compound, system, theory, remark, lowest principal static permittivity, middle principal static permittivity, highest principal static permittivity
Al-doped anatase TiO2 with 2 Al substituting for Ti and 1 oxygen vacancy per 8 formula units, "one SQS realization, zero-stress geometry, symmetry P-1, undistorted anatase axes a ≤ b, monodomain at 0 K with strain held fixed", r²SCAN+rVV10 with PBEsol's Born charges and ε∞, this method missed its lab check; the anatase cell is partly reconstructed, 14.1, 18.6, 22.4
rutile-phase TiO2 containing 2 Al in place of Ti and 2 Cl in place of O per 8 formula units, "T = 0 K, single domain, strain fixed at the zero-stress geometry, most favorable configuration found, SG Cm, ideal rutile cell axes, a ≤ b", DFT (LDA), "the same calculation in r2SCAN+rVV10 missed its lab check; the cell is polar, so this may be a frozen ferroelectric's response; undoped rutile TiO2 comes out much too soft", 19.0, 34.1, 43.2
perovskite CaTiO3 with 1 Ca replaced by La and 1 Ti by Al in a supercell of 8 formula units, "monodomain at 0 K and constant strain, one unstressed quasi-random configuration, SG P1, pseudocubic lattice parameters a ≤ b ≤ c", DFT-PBEsol, "the same calculation in r2SCAN+rVV10 missed its lab check; a very soft mode makes the permittivity uncertain along one axis; functionals disagree over twofold along one direction; the cell is polar, so this may be a frozen ferroelectric's response; r2SCAN+rVV10 overestimates undoped CaTiO3's permittivity", 141, 220, 469
CaTiO3 crystallized in a perovskite lattice, "(001) film clamped to the lattice of LaNiO3, space group P21/m, pseudocubic axes a ≤ b, single domain at 0 K and fixed strain", DFT-PBEsol, the same calculation in r2SCAN+rVV10 missed its lab check; a very soft mode makes the permittivity uncertain normal to the film; functionals disagree over twofold along one direction; its symmetry isn't settled; r2SCAN+rVV10 overestimates undoped CaTiO3's permittivity, 385, 481, 5780
NdLuO3 crystallized in a perovskite lattice, "single-domain Pnma phase at 0 K, lattice fixed at its stress-free parameters, a ≤ b ≤ c in pseudocubic notation", DFT-PBEsol, -, 21.5, 24.7, 29.0
perovskite SrTiO3 with 1 In for Ti and 1 F for O in 4 formula units, "lowest arrangement found, stress-free, space group P1, pseudocubic axes a ≤ b ≤ c, single domain at 0 K and fixed strain", DFT-PBEsol, "the same calculation in r2SCAN+rVV10 missed its lab check; the cell is polar, so this may be a frozen ferroelectric's response; omits the quantum motion that keeps real SrTiO3 non-polar", 38.3, 43.7, 105
a (001) superlattice of anatase TiO2 and SiO2, "2 and 2 cation planes in turn, stress-free, space group P21/m, the ideal anatase cell's axes a ≤ b, single domain at 0 K and fixed strain", r²SCAN+rVV10 with PBEsol's Born charges and ε∞, this method missed its lab check, 10.3, 15.8, 16.6
TiO2 in the rutile structure with Zr occupying 1 of the Ti sites in 8 formula units, "(001) film at +2% biaxial strain, space group P1, the ideal rutile cell's axes a ≤ b, single domain at 0 K and fixed strain", DFT-PBEsol, "the same calculation in r2SCAN+rVV10 missed its lab check; functionals disagree on how polar it is; the cell is polar, so this may be a frozen ferroelectric's response; undoped rutile TiO2 comes out much too soft", 124, 182, 225
LaAlO3 crystallized in a perovskite lattice, "(001)-oriented film under 0% biaxial strain, space group P-1, pseudocubic axes with a ≤ b, single domain, 0 K, constant strain", DFT-PBEsol, not checked against measurements; its symmetry isn't settled, 25.0, 26.7, 29.1
perovskite SrHfO3 with 1 Ga for Hf and 1 F for O in 8 formula units, "lowest arrangement found, stress-free, space group P1, pseudocubic axes a ≤ b ≤ c, single domain at 0 K and fixed strain", r²SCAN+rVV10 with PBEsol's Born charges and ε∞, this method missed its lab check, 22.6, 24.8, 30.6
rutile TiO2 with 4 Sc for Ti and 2 O vacancies in 8 formula units, "lowest arrangement found, stress-free, space group P1, the ideal rutile cell's axes a ≤ b, single domain at 0 K and fixed strain", DFT-PBEsol, the same calculation in r2SCAN+rVV10 missed its lab check; the rutile cell is probably only metastable; undoped rutile TiO2 comes out much too soft, 21.4, 24.4, 27.3
(001)-oriented TiO2/ZrO2 superlattice in the rutile structure, "1 and 3 cation planes in turn, stress-free, space group Cmmm, the ideal rutile cell's axes a ≤ b, single domain at 0 K and fixed strain", DFT (LDA), the same calculation in r2SCAN+rVV10 missed its lab check; undoped rutile TiO2 comes out much too soft, 58.1, 60.0, 68.7
TiO2 in its rutile form, "single-domain (101) thin film with in-plane lattice fixed to that of RuO2, P21/c structure, axes as in undistorted rutile, 0 K, constant-strain conditions", DFT (LDA), the same calculation in r2SCAN+rVV10 missed its lab check; functionals disagree over twofold along one direction; undoped rutile TiO2 comes out much too soft, 125, 171, 253
perovskite SrTiO3 with 1 Al for Ti and 1 F for O in 8 formula units, "lowest arrangement found, stress-free, space group P1, pseudocubic axes a ≤ b ≤ c, single domain at 0 K and fixed strain", DFT-PBEsol, "the same calculation in r2SCAN+rVV10 missed its lab check; a very soft mode makes the permittivity uncertain along one axis; the cell is polar, so this may be a frozen ferroelectric's response; its symmetry isn't settled; omits the quantum motion that keeps real SrTiO3 non-polar", 111, 234, 262
TiO2 in its rutile form, "(101) film strained 25% of the way to the lattice of MoO2, space group P1, the ideal rutile cell's axes, single domain at 0 K and fixed strain", DFT-PBEsol, the same calculation in r2SCAN+rVV10 missed its lab check; its symmetry isn't settled; undoped rutile TiO2 comes out much too soft, 182, 216, 660
"(Ba, Ta) co-doped rutile TiO2 with 1 Ba and 2 Ta on Ti sites in 8 formula units", "T = 0 K, single domain, strain fixed at the zero-stress geometry, most favorable configuration found, SG Cm, ideal rutile cell axes, a ≤ b", DFT-PBEsol, the same calculation in r2SCAN+rVV10 missed its lab check; the rutile cell is probably only metastable; the rutile cell is partly reconstructed; undoped rutile TiO2 comes out much too soft, 10.3, 27.9, 40.0